Calculated properties

Task: estimate the r2SCAN result for the (11-20) surface of WMo2C2O2 [R-3m].
Answer: work function 4.69 eV

Q: What does derived from HSE06, and from the study of a defect (r2SCAN, against HSE06's band edges) give for a hydrogen interstitial (Hᵢ) in Sr₂Sc₂O₅ [No. 12]?
A: The formation energy of H⁺ with the Fermi level at the H donor level is 1.42 eV.

Task: estimate the HSE06 result for CaBe₂Sb₂ [No. 164].
Answer: theoretical min. direct gap 1.61 eV and theoretical fundamental gap including spin–orbit effects 0.50 eV

Q: What does a learned potential, on a structure that the potential relaxed and DFT didn't give for Ba₆Sc₆RhPd₂₄Zn₈ [No. 221]?
A: The volume of the MLFF-optimized structure without DFT optimization is 18.94 A^3/atom, the E_f (MLIP energy and geometry, not DFT-relaxed) is -0.680 eV/atom and the ΔE_MLIP vs. competing phases (MLIP-relaxed, not DFT-relaxed) is 113 meV/atom.